DFT results

[PET-OMat-S (machine-learned potential)] BaTiN2 (P4/nmm) (remark: without LO-TO splitting): top zone-centre optical mode = 762 cm⁻¹
[GGA-PBEsol] cubic calcium peroxide (Pa-3) (remark: without LO-TO splitting): top zone-centre optical mode = 900 cm⁻¹
[LDA] trigonal Sn6SiC (P3m1), biaxially strained by +1.5% in the (0001) plane (remark: without LO-TO splitting): top zone-centre optical mode = 545 cm⁻¹
[r²SCAN] trigonal Cd3Zn3S4Se2 (P3m1) (remark: without LO-TO splitting): top zone-centre optical mode = 332 cm⁻¹
[r²SCAN] rhombohedral K3ScCl6 (R-3), ε_[0001] = +1.6%, uniaxial (remark: without LO-TO splitting): top zone-centre optical mode = 285 cm⁻¹
[r²SCAN] orthorhombic In2GaBBi2Sb2 (Pmm2) (remark: without LO-TO splitting): top zone-centre optical mode = 475 cm⁻¹
[HSE] CuAu-type NbIr, biaxially strained by -0.8% in the (110) plane (remark: without LO-TO splitting): top zone-centre optical mode = 215 cm⁻¹
[SevenNet-0 (machine-learned potential)] rhombohedral ordered Mg0.25Hg0.5Zn0.25Se (R3m) (remark: without LO-TO splitting): top zone-centre optical mode = 255 cm⁻¹
[PET-MAD-S 1.6 (machine-learned potential)] hexagonal TiPtAl (P63/mmc), under uniaxial strain of +2.4% in the [11-20] direction, other dimensions fixed (remark: without LO-TO splitting): top zone-centre optical mode = 324 cm⁻¹
[GGA-PBEsol] ZnLaSn (I4/mmm) (remark: without LO-TO splitting): top zone-centre optical mode = 156 cm⁻¹
[GGA-PBEsol] Ruddlesden-Popper barium orthostannate (I4/mmm) (remark: without LO-TO splitting): top zone-centre optical mode = 601 cm⁻¹
[HSE] tetragonal Ga3NSb2 (I-4m2) (remark: without LO-TO splitting): top zone-centre optical mode = 382 cm⁻¹